rVV10 run on monoclinic Hf3ZrSeTe7 (No. 8) finished: atomic volume = 30.8 Å^3/atom